* Sb_Ni in NiSi₂(111) (Si-terminated, site depth 0.7 Å), Sb moves off-site on relaxation: BEEF-vdW on rescaled rev-vdW-DF2 geometries (remark: the same calculation in rev-vdW-DF2 missed its lab check on pure metals) Sb_Ni defect formation energy with chemical potentials from gas-phase SbH₃ minus 3/2 H₂ for Sb and the ferromagnetic elemental solid for Ni -0.20 eV
* the gas-phase oxidative addition Mo(CO)5 + CH3OH → MoH(CH3O)(CO)5: transition-state theory with Eckart tunneling on PBE0-D3(BJ)//ωB97X-D3(BJ) (remark: the same calculation in ωB97M-V missed its lab check on rates; may be far slower at low pressure) log₁₀ of the second-order rate constant (cm³ molecule⁻¹ s⁻¹) in the infinite-pressure limit at 100 °C -28.3, log₁₀ of the second-order rate constant (cm³ molecule⁻¹ s⁻¹) in the infinite-pressure limit at 200 °C -25.3, log₁₀ of the second-order rate constant (cm³ molecule⁻¹ s⁻¹) in the infinite-pressure limit at 300 °C -23.3, log₁₀ of the second-order rate constant (cm³ molecule⁻¹ s⁻¹) in the infinite-pressure limit at 400 °C -21.8
* Sc3TlB in Pm-3m, r2SCAN structure: HSE06 + Boltzmann transport with a constant mean free path (remark: the same calculation in r2SCAN missed its lab check) ordinary Hall coefficient R0 in the weak-field limit at 295 K (negative for electron-like carriers) 5.90 ×10⁻¹⁰ m³/C
* Σ37 (743)[-111] symmetric tilt grain boundary in bcc Mo: DFT-r2SCAN (remark: may depend on the cell's size) radius of the largest interstitial hole, to the nearest nucleus 2.03 Å
* insertion TiI₄(g) + SiF₂(g) → Ti(SiF₂I)I₃(g): transition-state theory with Eckart tunneling on CCSD(T)//ωB97X-D3(BJ) (remark: the same calculation in ωB97M-V missed its lab check on rates; overstated, as the saddle lies below the reactants; may be far slower at low pressure; its basis overbinds saddles with such heavy atoms, so the barrier is probably too low) log₁₀ of the second-order rate constant (cm³ molecule⁻¹ s⁻¹) in the infinite-pressure limit at 100 °C -13.7, log₁₀ of the second-order rate constant (cm³ molecule⁻¹ s⁻¹) in the infinite-pressure limit at 200 °C -13.8, log₁₀ of the second-order rate constant (cm³ molecule⁻¹ s⁻¹) in the infinite-pressure limit at 300 °C -13.8, log₁₀ of the second-order rate constant (cm³ molecule⁻¹ s⁻¹) in the infinite-pressure limit at 400 °C -13.8
* wet-etch reaction in which aqueous F⁻ breaks the Si-H bond of a SiH₂(GeH₃)-H cluster modeling SiGe, 1 M etchant, 3 more waters treated explicitly, associative channel: ωB97M-V/C-PCM//B3LYP-D4 (remark: this method missed its lab check; the change with temperature is unreliable) log10 of the per-bond transition state theory rate in s⁻¹ at 80 °C in 1 M etchant -5.2
* transition state of the gas-phase reaction Hf(MeCp)2(CH3)2 + SiH3OH → Hf(OSiH3)(MeCp)2(CH3) + CH4, singlet path; second reactant: a molecular model of a lone silanol, in its smallest model; surface modeled: silica: ωB97X-D3(BJ) bond-forming H···C distance 1.58 Å, Mayer bond order between the bond-forming H and C atoms 0.25
* the aqueous cleavage of the Si-H bond of Si(OSiH3)3-H (a cluster model of silicon's native oxide) by H3PO4, 3 further explicit waters, etchant at 1 mol/L, associative path: LC-ωPBE-D3(BJ)/SMD//B3LYP-D4 (remark: this method missed its lab check) Gibbs free energy barrier at 25 °C (largest rise from the reactants or any preceding minimum) 106.2 kJ mol⁻¹, log10 of the per-bond transition state theory rate in s⁻¹ at 25 °C in 1 M etchant -5.8
* dissociative attachment process e + AsHF → F + AsH⁻ in the gas phase: B2GP-PLYP-D3(BJ)//ωB97X-D3(BJ) (remark: not checked against measurements) 0 K thermochemical threshold energy 3.22 eV
* amorphous In-Ga-Zn oxide (In:Ga:Zn = 2:1:1), O atom (bonded to 2 In and 1 Zn; to 2 In and 2 Zn without the defect; 1.66 Å from the defect) at interstitial H (charge +1; as a hydroxyl; nearest metals Zn at 2.3 Å, Ga at 2.4 Å, Zn at 2.9 Å, Zn at 3.0 Å and In at 3.0 Å): DFT-r2SCAN (remark: not checked against measurements; a learned potential made the glass; the structure isn't a minimum in HSE06; without the cell's charged background, about 0.2 eV higher per unit of positive charge; with the core hole its sign may differ) initial-state O 1s core-level binding energy shift relative to the O average in the defect-free film -0.29 eV, initial-state ΔBE(O 1s) vs. the same atom without the defect 0.16 eV
* gas-phase dissociative ionization e⁻ + SiH3(StBu) → SiH2(StBu)⁺ + H + 2 e⁻: r2SCAN-D4//ωB97X-D3(BJ) (remark: not checked against measurements) 0 K thermochemical threshold energy 10.35 eV
* the gas-phase dissociative electron attachment e⁻ + PbF3 → PbF2 + F⁻: ωB97M-V//ωB97X-D3(BJ) (remark: not checked against measurements) 0 K thermochemical threshold energy -1.89 eV
* SiH3F adsorbed on Mo/Si-terminated tetragonal MoSi2(110): optB88-vdW//rev-vdW-DF2 (remark: the same calculation in rev-vdW-DF2 missed its lab check on binding energies) free energy of adsorption with harmonic vibrational contributions at 200 °C and 10 Pa -0.07 eV, free energy of adsorption with harmonic vibrational contributions at 300 °C and 10 Pa 0.18 eV, free energy of adsorption with harmonic vibrational contributions at 400 °C and 10 Pa 0.42 eV
* hydrogenated amorphous silicon, with 10% H (modelled as H12Si108), one HCl molecule, at one cell's lowest site, centred 2.38 Å from the nearest atom of the undisturbed glass, closest contact H to Si 2.23 Å: r2SCAN+rVV10 (remark: not checked against measurements; a learned potential made the glass; for the intact gas, which may also react with the glass) binding energy of the dissolved species in the host (free gas as zero, negative if bound) -0.17 eV, solution-energy zero-point correction ΔE_ZPE 0.02 eV
* amorphous InGaZnO4 of low density (5.53 g/cm³), In atom (with a share of the trapped electrons; neighbours O at 2.11, 2.14, 2.21, 2.24 and 2.34 Å; nearest metal In at 3.03 Å; 4.46 Å from the defect) at interstitial H (charge -1; as a hydroxyl; nearest metals Ga at 2.4 Å, In at 2.8 Å, In at 2.8 Å, Ga at 2.9 Å and Zn at 2.9 Å): LAK ΔSCF on r2SCAN geometries (remark: not checked against measurements; a learned potential made the glass; it may ionize in a larger cell; metals trap two of the electrons, and in HSE06 such forms are almost never as stable as charge +1; includes a lasting rearrangement of the glass; without the cell's charged background, about 0.2 eV higher per unit of positive charge) In 3d XPS binding energy shift vs. the mean over In atoms in the defect-free film -0.18 eV
* gas-phase ion-pair formation e⁻ + SeH(OtBu) → Se(OtBu)⁺ + H⁻ + e⁻: ωB97M-V//ωB97X-D3(BJ) (remark: not checked against measurements) 0 K thermochemical threshold energy 10.35 eV
* hydrogen interstitial (H_i) in a-In-Ga-Zn-O with In:Ga:Zn = 1:3:2: HSE06 + transition-state theory with r2SCAN prefactors (remark: a learned potential made the glass; the activation energy is too high, to judge by measurements) standard deviation across samples of the Arrhenius activation energy of defect diffusion, charge state +1, 100 to 400 °C 0.20 eV
* a-Ga₂O₃, O atom (bonded to 3 Ga; 1.59 Å from the defect) at interstitial H (charge -1; as a hydroxyl; nearest metals Ga at 2.5 Å, Ga at 2.5 Å, Ga at 2.8 Å, Ga at 3.0 Å and Ga at 3.0 Å): DFT-r2SCAN (remark: such values missed their lab check; a learned potential made the glass; metals trap two of the electrons, and in HSE06 such forms are almost never as stable as charge +1; includes a lasting rearrangement of the glass) NQCC C_Q for ¹⁷O 2.23 MHz, quadrupole asymmetry parameter η 0.58
* AlN in the flat-layer P6_3/mmc-type hexagonal structure (planarity imposed), 33.3% of cation sites occupied by In, εxx = εyy = -2% referred to the wurtzite phase's (0001) plane, one SQS realization, Al₃₂In₁₆N₄₈: DFT (LDA) (remark: not checked against measurements) a 3.155 Å, c-axis length 5.284 Å
* the gas-phase ion-pair formation e⁻ + SiH(NSi2H6) → SiH⁻ + NSi2H6⁺ (rearranged) + e⁻: PBE0-D3(BJ)//ωB97X-D3(BJ) (remark: not checked against measurements) 0 K thermochemical threshold energy 9.02 eV
* SiGe (space group F-43m) doped with 7.3×10²⁰ cm⁻³ Bi occupying 3.12% of the Ge sublattice, ordered alloy, periodic dopants in charge state q = 0, undoped lattice parameters from r2SCAN, w/o SOC: HSE06 on r2SCAN geometries (remark: this method missed its lab check) m*_opt (undoped host, rigid bands, same electron concentration) 0.361 m0, rigid-band unscreened plasma energy of the pristine host at equal electron density 1.67 eV
* precursor complex in the gas-phase ligand metathesis of Al(CH₃)₃ with AlI₃ giving Al(CH₃)₂I and Al(CH₃)I₂, multiplicity: singlet: ωB97X-D3(BJ) length of the Al–C bond that is cleaved in the reaction 2.00 Å, Mayer bond order of the reaction's scissile Al–C bond 0.88, length of the Al–I bond that is cleaved in the reaction 2.47 Å, Mayer bond order of the reaction's scissile Al–I bond 1.16, d(Al–I) for the bond formed by the reaction 5.30 Å, aluminum-iodine bond order from Mayer analysis for the bond that the reaction forms 0.00
* RuAl in Pm-3m, free-standing (111) slab, 1.12 nm thick,, 13 atomic planes, Al termination on each side, ordered N adsorption on the top surface at 6.5 atoms nm⁻²: DFT-r2SCAN (remark: this method missed its lab check on elements' work functions; the adsorbed layer is unstable against desorbing as molecules) electron work function W, mean of the top and bottom sides 4.42 eV
* [B(C₆H₄O₂)(OH)₂]- (solvent: water), tetrahedral, singlet, ligand bound by 2 phenolic O; ligand, in any protonation state: catecholate: B3LYP-D4/C-PCM with no outer waters bond length r(O-H) at the H bearing the most positive charge 0.967 Å, ZPE 315.1 kJ mol⁻¹, number of atoms directly bonded to the boron atom 4
* O vacancy with 2 added H atoms near the amorphous Al₂O₃/amorphous InGaZnO₄ interface, 2.0 Å deep in a-Al₂O₃, measured from interface 2: HISS (remark: one site in one model; a lower structure may be missing; the passivant doesn't stay bonded at the defect; includes a wider rearrangement of the stack; an unsure charge correction; its depth differs with its charge; not checked against measurements) −ΔE for the capture of 2 free H atoms, EF at the VBM of a-InGaZnO₄ 11.37 eV, energy required to remove 2 H as free atoms, with EF at the mid-gap of amorphous InGaZnO₄ 7.82 eV
* electron-impact ion-pair formation from gas-phase SbCl₂(NCO) yielding SbCl₂⁺ and NCO⁻: CCSD(T)//ωB97X-D3(BJ) (remark: not checked against measurements) 0 K thermochemical threshold energy 8.11 eV
* HF/AlN(10-10) (3.2 molecules nm⁻² adsorbed on the clean surface), 0.93 nm² surface cell: r2SCAN+rVV10 (remark: from a provisional projection) ⟨ICOHP⟩ of F–Al bonds, added F bound to 1 Al -7.64 eV, ⟨ICOBI⟩(F–Al), added F, CN_Al = 1 0.62
* gas-phase reaction Te(OtBu)2 → Te(OtBu) + OtBu: ωB97M-V//PBE0-D3(BJ) (remark: not checked against measurements) bond dissociation enthalpy at 298 K 239.1 kJ mol⁻¹, reaction Gibbs free energy at 298 K and 1 bar 180 kJ mol⁻¹, reaction Gibbs free energy at 500 K and 1 bar 138 kJ mol⁻¹, reaction Gibbs free energy at 700 K and 1 bar 96 kJ mol⁻¹
* [Sr(NH₂OH)(H₂O)₇]2+ in water, dodecahedral, singlet, ligand bound by 1 amine N, protonated at O on N; ligand, in any protonation state: hydroxylamine: ωB97M-V/SMD//B3LYP-D4 with no outer waters WBI(Sr–N_amine) 0.06, lowest Sr–OH2 Wiberg bond index 0.04, largest Wiberg index between strontium and any aqua ligand 0.05
* anatase TiO₂ in I4₁/amd, substitutional tin impurity at the titanium site (SnTi), growth conditions chosen to minimise the dopant's formation energy, chemical potentials of 0 eV (Sn) and -4.39 eV (Ti) referenced to the elements: r2SCAN with HSE06 band edges + a polaron self-interaction correction (remark: not checked against measurements) formation energy (charge +1, Fermi level at VBM) 0.04 eV
* monoclinic HfO₂ in P2₁/c, oxygen self-interstitial (Oᵢ), energetically preferred configuration in each charge state: DFT-r2SCAN (remark: the supercell may bias an open shell's anisotropy; not checked against measurements) change in formation energy per unit tensile biaxial strain in the (001) plane for charge state +1 with the Fermi level at the valence band maximum -27 meV/%, slope of defect formation energy vs. tensile strain, uniaxial stress along [100], charge +1, Fermi level at the valence band edge -24 meV/%
* Ruddlesden-Popper phase Ba₃Zr₂O₇, (001) film at +2% biaxial strain, space group Cmcm, the ideal Ruddlesden-Popper cell's axes a ≤ b, single domain at 0 K and fixed strain: r2SCAN+rVV10 with PBEsol's Born charges and ε∞ (remark: not checked against measurements) minimum eigenvalue of the total (electronic + ionic) dielectric tensor 21.4, intermediate principal static relative permittivity 77.7, largest principal zero-frequency dielectric constant 84.9